DFT results

## BaSrHf2O6 (space group Fm-3m), -0.8% biaxial strain in the (110) plane
PBEsol results
remark: doubtful
strain energy per atom: 2.013 meV per atom

## rock-salt SiC (space group Fm-3m), biaxially strained by +3% in the (001) plane
PET-OMat-S (machine-learned potential) results
strain energy per atom: 19.24 meV per atom
mean in-plane stress σ∥ (positive = tensile): 10.86 GPa